Simulation summary

LDA predicts that Zr5Al3N (P63/mcm) has a DOS near EF (about ±0.4 eV) of 0.729 states/eV per atom. SG4 predicts that an In-for-Mg substitution (In_{Mg}) (next to 1 Ir and 8 Mg) in orthorhombic Mg₆Ir (Cmcm, No. 63) (1 in 36) has a DOS near EF (about ±0.4 eV) of 0.448 states/eV per atom. optPBE-vdW predicts that rhombohedral MnCr₂GeSe₆ (R3, No. 146) has a DOS near EF (about ±0.4 eV) of 0.369 states/eV per atom, a spin polarization near the Fermi level of 50.75 % and a highest spin magnetic moment among all atomic sites of 3.552 μB. r²SCAN gives the (100) face of monoclinic RuPS (P2₁/c, No. 14) (5.3 Å film) an electron affinity χ of 4.9 eV. PBEsol gives rhombohedral Ca₄Ag₃Bi (R-3m, No. 166) a c33 of 55.18 GPa, a c44 of 18.49 GPa, a Poisson's ratio (Voigt–Reuss–Hill average) of 0.303, an aggregate compressional wave velocity VP of 3.398 km s⁻¹, a vt (polycrystal) of 1.807 km s⁻¹ and an elastic Debye temperature θD of 204.2 K. HSE06 predicts that a neutral Cr vacancy defect (Va_{Cr}) (next to 4 Cr and 4 V) in orthorhombic VCr₅ (Cmmm, No. 65) (24-atom cell) has a DOS near EF (about ±0.4 eV) of 0.479 states/eV per atom. r2SCAN+SOC predicts that the (010) face of orthorhombic CsBr₃ (Pnma, No. 62) (13.1 Å film) has an electron affinity χ of 3.8 eV. PBEsol+DMFT gives neutral interstitial N (Nᵢ) in tetragonal Cr₈Co (I4/mmm, No. 139) (27-atom cell) a long-time d-shell moment in the paramagnet (maximum over sites) of 0.660 μB and a largest instantaneous d-shell magnetic moment of 1.977 μB. PBEsol predicts that a neutral Te vacancy defect (v_{Te}) (site 1 of 2) in triclinic La₆GeP₂Te₃ (P-1, No. 2) (36-atom cell, from the pure elements) has an energy of formation of 3.9 eV. PBEsol predicts that the (10-11) face of rhombohedral IrRh₂In₄ (R-3m, No. 166) (11.5 Å film) has a surface energy σ of 1.4 J/m². HSE06 gives the (100) face of orthorhombic BaCaZnP₂ (Cmc2₁, No. 36) (4.2 Å film) a calculated electronic band gap of 1.5 eV. MACE-MPA-0 (machine-learned potential) predicts that tetragonal HfZrAg (I4mm, No. 107) has a polycrystalline shear modulus in the Voigt-Reuss-Hill approximation of 40.68 GPa, an E_Hill of 108.2 GPa, a c11 of 174.6 GPa, a c12 of 55.54 GPa, a c13 of 95.02 GPa and a c33 of 115.6 GPa. WC gives the (001) face of cubic PdNi₄S₈ (F-43m, No. 216) (4.7 Å film) an ionization potential (IP) of 5.3 eV. HSE12s predicts that a Mo-for-Mn substitution (Mo_{Mn}) in tetragonal Y₂MnPt₃Si₄ (P-4m2, No. 115) (1 in 4) has a DOS near EF (about ±0.4 eV) of 0.311 states/eV per atom, a spin polarization near the Fermi level of 3.87 %, a net μ_spin per cell of 11.87 μB and a highest spin magnetic moment among all atomic sites of 4.286 μB. r²SCAN predicts that a neutral Cu antisite on the Pt site (Cu_{Pt}) (next to 2 Cu and 10 Pt) in tetragonal Pt₈Cu (I4/mmm, No. 139) (27-atom cell) has a mean radial displacement of the defect's first coordination shell (positive outward) of -0.032 Å and a maximum host-atom displacement Δr_max of 0.054 Å. MACE-MPA-0+D3(BJ) (machine-learned potential) gives trigonal YScCu₂O₄ (P-3m1, No. 164) a bulk modulus B0 of 125 GPa.